Calculated properties

Within DFT-r2SCAN, CuPt2Sc4Zn [R-3m] is found to have a partial DOS of Sc 3d states at EF per eV and Sc atom of 0.63, a partial DOS of Pt 5d states at EF per eV and Pt atom of 0.21, a partial DOS of Cu 3d states at EF per eV and Cu atom of 0.12 and a partial DOS of Zn 3d states at EF per eV and Zn atom of 0.012. Ca3Ni2Sn3 [Cmcm] was studied in DFT-r2SCAN, where its partial DOS of Ca 3d states at EF per eV and Ca atom equals 0.46, its partial DOS of Ni 3d states at EF per eV and Ni atom equals 0.72, its partial DOS of Sn 5s states at EF per eV and Sn atom equals 0.037 and its partial DOS of Sn 5p states at EF per eV and Sn atom equals 0.69. Within DFT-r2SCAN, Sc3Si2 [P4/mbm] is found to have a partial DOS of Sc 3d states at EF per eV and Sc atom of 0.97 and a partial DOS of Si 3p states at EF per eV and Si atom of 0.21. Within DFT-r2SCAN, Zr3Ni2IrAl3 [P-62m] is found to have a partial DOS of Zr 4d states at EF per eV and Zr atom of 0.90, a partial DOS of Ni 3d states at EF per eV and Ni atom of 0.44, a partial DOS of Ir 5d states at EF per eV and Ir atom of 0.37 and a partial DOS of Al 3p states at EF per eV and Al atom of 0.42. SiSr2Zn3 [Fmmm] was studied in DFT-r2SCAN, where its partial DOS of Sr 4d states at EF per eV and Sr atom equals 0.47, its partial DOS of Zn 3d states at EF per eV and Zn atom equals 0.005 and its partial DOS of Si 3p states at EF per eV and Si atom equals 0.31. As4CuMgSi2 [I-4] was studied in DFT-r2SCAN, where its partial DOS of Cu 3d states at EF per eV and Cu atom equals 0.81, its partial DOS of Si 3p states at EF per eV and Si atom equals 0.11, its partial DOS of As 4s states at EF per eV and As atom equals 0.025 and its partial DOS of As 4p states at EF per eV and As atom equals 0.94. Cu3F12Na4Tl [Im-3] was studied in r2SCAN+U, where its partial DOS of Tl 6s states at EF per eV and Tl atom equals 0.007, its partial DOS of Tl 6p states at EF per eV and Tl atom equals 0.037, its partial DOS of Cu 3d states at EF per eV and Cu atom equals 1.68 and its partial DOS of F 2p states at EF per eV and F atom equals 0.81. Within r2SCAN+rVV10, CaCuTe3V [P21/m] is found to have a partial DOS of Ca 3d states at EF per eV and Ca atom of 0.092, a partial DOS of Cu 3d states at EF per eV and Cu atom of 0.18, a partial DOS of V 3d states at EF per eV and V atom of 1.55, a partial DOS of Te 5s states at EF per eV and Te atom of 0.006 and a partial DOS of Te 5p states at EF per eV and Te atom of 0.32. Within DFT-r2SCAN, Al5Ni3 [C2/c] is found to have a partial DOS of Ni 3d states at EF per eV and Ni atom of 0.23 and a partial DOS of Al 3p states at EF per eV and Al atom of 0.15. PdPtBi [C2/m] was studied in DFT-r2SCAN, where its partial DOS of Pd 4d states at EF per eV and Pd atom equals 0.38, its partial DOS of Pt 5d states at EF per eV and Pt atom equals 0.40, its partial DOS of Bi 6s states at EF per eV and Bi atom equals 0.075 and its partial DOS of Bi 6p states at EF per eV and Bi atom equals 0.45. CaGa2Y3 [Pmc21] was studied in DFT-r2SCAN, where its partial DOS of Ca 3d states at EF per eV and Ca atom equals 0.21, its partial DOS of Y 4d states at EF per eV and Y atom equals 0.69, its partial DOS of Ga 4s states at EF per eV and Ga atom equals 0.010 and its partial DOS of Ga 4p states at EF per eV and Ga atom equals 0.17. Sc4GeSe3 [I4/mmm] was studied in DFT-r2SCAN, where its partial DOS of Sc 3d states at EF per eV and Sc atom equals 0.72, its partial DOS of Ge 4s states at EF per eV and Ge atom equals 0.002, its partial DOS of Ge 4p states at EF per eV and Ge atom equals 0.10 and its partial DOS of Se 4p states at EF per eV and Se atom equals 0.052. La3Sc2Zn3 [Immm] was studied in DFT-r2SCAN, where its partial DOS of La 5d states at EF per eV and La atom equals 1.35, its partial DOS of La 4f states at EF per eV and La atom equals 0.12, its partial DOS of Sc 3d states at EF per eV and Sc atom equals 0.98 and its partial DOS of Zn 3d states at EF per eV and Zn atom equals 0.019. Mg5Pd2Au [Pbam] was studied in DFT-r2SCAN, where its partial DOS of Pd 4d states at EF per eV and Pd atom equals 0.12 and its partial DOS of Au 5d states at EF per eV and Au atom equals 0.044. La5RhTe4 [I4/mmm] was studied in r2SCAN+rVV10, where its partial DOS of La 5d states at EF per eV and La atom equals 0.82, its partial DOS of La 4f states at EF per eV and La atom equals 0.099, its partial DOS of Rh 4d states at EF per eV and Rh atom equals 0.22, its partial DOS of Te 5s states at EF per eV and Te atom equals 0.002 and its partial DOS of Te 5p states at EF per eV and Te atom equals 0.049. Within DFT-r2SCAN, Ca2InZn2 [C2/m] is found to have a partial DOS of Ca 3d states at EF per eV and Ca atom of 0.60, a partial DOS of Zn 3d states at EF per eV and Zn atom of 0.008, a partial DOS of In 5s states at EF per eV and In atom of 0.032 and a partial DOS of In 5p states at EF per eV and In atom of 0.68.